First-principles data

SnHfPb₂O₆ (P4/mmm)
functional: WC
remark: doubtful
direction-averaged hole mass m_h (harmonic mean): 1.673 m0